Computed values

We ran GGA-PBE on Li$_2$AgCu$_2$Cl$_5$ (lithium silver copper chloride) (C2/m, no. 12) (remark: doubtful: the cell and its end members may not have kept one structure) and found that its excess enthalpy over a mechanical mixture of C2/m Ag$_3$Cu$_2$Cl$_5$ and C2/m Li$_3$Cu$_2$Cl$_5$ is 10.24 meV atom⁻¹.